DFT results

A surface O atom (bonded to Ge, and to W of the adsorbate; level with the adsorbate-free surface's top heavy atom) beside the adsorbed product of the step O-H* + WF6 → O-WF5* + HF on Ge(100)-(2×1), with one OH and one H on each dimer, and every OH on the same side of the row (coverage 0.78 per nm²) was studied in r2SCAN+rVV10 (remark: the product may have lower forms), where its d_O-Ge equals 1.85 Å and its O(surface)-W(adsorbate) bond distance equals 1.80 Å.